According to PBEsol, Sc<sub>2</sub>In<sub>2</sub>S (#166) (-1.5% uniaxial deformation along [11-20], cell otherwise fixed) has a near-Fermi-level density of states (DOS, window half-width ≈ 0.2 eV) of 0.635 states/eV per atom, a strain energy per atom of 1.685 meV atom⁻¹ and a longitudinal stress in uniaxial tension (+) or compression (−) of -1.643 GPa. At the r2SCAN+SOC level, AgCu7 (P4/mmm) shows a near-Fermi-level density of states (DOS, window half-width ≈ 0.2 eV) of 0.286 states/eV per atom. At the WC level, TiNi<sub>2</sub> (#227) (-1.6% axial strain in the [001] direction) shows a near-Fermi-level density of states (DOS, window half-width ≈ 0.2 eV) of 1.330 states/eV per atom. According to r2SCAN-L, NbNi<sub>4</sub>Ga (#12) ((010) plane strained biaxially by +2%) has a near-Fermi-level density of states (DOS, window half-width ≈ 0.2 eV) of 0.763 states/eV per atom. At the r2SCAN+rVV10 level, Ag3Sn (I4/mmm) shows a near-Fermi-level density of states (DOS, window half-width ≈ 0.2 eV) of 0.268 states/eV per atom and a Fermi velocity averaged over the Fermi surface of 9.735 10⁵ m/s. According to TM, HfTi<sub>2</sub>PtAu<sub>2</sub>Al<sub>3</sub> (#38) has a near-Fermi-level density of states (DOS, window half-width ≈ 0.2 eV) of 0.421 states/eV per atom. According to TASK, TiVPd<sub>2</sub>Si<sub>4</sub> (#123) (remark: doubtful: the cells may be in different spin or electronic states, so their differences needn't come from the stated change) has a near-Fermi-level density of states (DOS, window half-width ≈ 0.2 eV) of 0.547 states/eV per atom. According to HSE06, RhCuTe4 (P2/m) (-1.6% uniaxial strain along [100]) has a near-Fermi-level density of states (DOS, window half-width ≈ 0.2 eV) of 0.238 states/eV per atom. According to HSE06, HfZn<sub>2</sub>Ge (#123) has a near-Fermi-level density of states (DOS, window half-width ≈ 0.2 eV) of 0.324 states/eV per atom, a Fermi velocity averaged over the Fermi surface of 7.725 10⁵ m/s, a Voigt–Reuss–Hill shear modulus of 59.99 GPa, an aggregate Young's modulus Y (VRH) of 151.9 GPa, a C11 of 200.7 GPa and a C12 of 78.30 GPa. According to WC, Hf<sub>2</sub>GaSi<sub>3</sub> (#166) has a near-Fermi-level density of states (DOS, window half-width ≈ 0.2 eV) of 0.500 states/eV per atom. According to r2SCAN, SrPdZn4 (P-6m2) has a near-Fermi-level density of states (DOS, window half-width ≈ 0.2 eV) of 0.508 states/eV per atom. According to HSE06, In<sub>4</sub>AlAs<sub>3</sub>Sb<sub>2</sub> (#160) ((0001) plane strained biaxially by -0.75%) has a near-Fermi-level density of states (DOS, window half-width ≈ 0.2 eV) of 0.023 states/eV per atom, a strain energy per atom of 1.190 meV atom⁻¹ and a mean in-plane stress (negative in compression) of -0.856 GPa. According to PBEsol, TiW<sub>2</sub>Pt<sub>2</sub>Al<sub>3</sub> (#99) has a near-Fermi-level density of states (DOS, window half-width ≈ 0.2 eV) of 0.502 states/eV per atom, a Voigt–Reuss–Hill shear modulus of 63.52 GPa, an aggregate Young's modulus Y (VRH) of 171.8 GPa, a C11 of 217.1 GPa, a C12 of 177.8 GPa and a C13 of 158.1 GPa. At the rev-vdW-DF2 level, Ca<sub>2</sub>AuAg (#123) shows a near-Fermi-level density of states (DOS, window half-width ≈ 0.2 eV) of 0.704 states/eV per atom and a Fermi velocity averaged over the Fermi surface of 6.130 10⁵ m/s. According to r2SCAN+D3(BJ)+SOC, InGa<sub>3</sub>AsSb<sub>3</sub> (#160) ((0001) in-plane biaxial strain of -4.5%, no out-of-plane cell relaxation) has a near-Fermi-level density of states (DOS, window half-width ≈ 0.2 eV) of 0.029 states/eV per atom. At the HSE06 level, ScZnGa5 (P4/mmm) shows a near-Fermi-level density of states (DOS, window half-width ≈ 0.2 eV) of 0.286 states/eV per atom.